{"compound": "LaCoP2", "space_group": "P4/nmm, no. 129", "method": "r²SCAN", "total magnetic moment per atom [μB per atom]": 0.00}
{"compound": "Y2CoPt3Si4", "space_group": "P-4m2, no. 115", "method": "r²SCAN", "total magnetic moment per atom [μB per atom]": 0.00}
{"compound": "Y2MgFeC", "space_group": "P4/mmm", "method": "r²SCAN", "total magnetic moment per atom [μB per atom]": 0.00}
{"compound": "Nb2VSi2", "space_group": "P4/mbm, no. 127", "method": "r²SCAN", "total magnetic moment per atom [μB per atom]": 0.19}
{"compound": "Cs2PuBr6", "space_group": "Fm-3m, no. 225", "method": "r2SCAN+rVV10", "total magnetic moment per atom [μB per atom]": 0.00}
{"compound": "CuGeO3 (copper germanate)", "space_group": "P-1, no. 2", "method": "r2SCAN+U", "total magnetic moment per atom [μB per atom]": 0.00}
{"compound": "BaCoPuO5", "space_group": "C2/c, no. 15", "method": "r2SCAN+U", "total magnetic moment per atom [μB per atom]": 0.62}
{"compound": "CeGdPd2P2", "space_group": "P-3m1", "method": "r²SCAN", "total magnetic moment per atom [μB per atom]": 1.35}
{"compound": "V2ReRu", "space_group": "P4/mmm, no. 123", "method": "r²SCAN", "total magnetic moment per atom [μB per atom]": 0.16}
{"compound": "ScCoNiGa", "space_group": "F-43m", "method": "r²SCAN", "total magnetic moment per atom [μB per atom]": 0.00}
{"compound": "quaternary Heusler TaFeCoAl", "method": "r²SCAN", "total magnetic moment per atom [μB per atom]": 0.00}
{"compound": "Pb5Cu2(CO3)(SO4)3(OH)6", "space_group": "Pmn2_1, no. 31", "method": "r2SCAN+rVV10", "total magnetic moment per atom [μB per atom]": 0.00}
{"compound": "Pu2BrCl4", "space_group": "R-3m, no. 166", "method": "r2SCAN+U", "total magnetic moment per atom [μB per atom]": 1.57}
{"compound": "VPd4Pt3", "space_group": "Immm, no. 71", "method": "r²SCAN", "total magnetic moment per atom [μB per atom]": 0.00}
{"compound": "K2MnHf2Te6", "space_group": "C2/m, no. 12", "method": "r2SCAN+rVV10", "total magnetic moment per atom [μB per atom]": 0.00}
{"compound": "PaRhIn5", "space_group": "P4/mmm, no. 123", "method": "r²SCAN", "total magnetic moment per atom [μB per atom]": 0.00}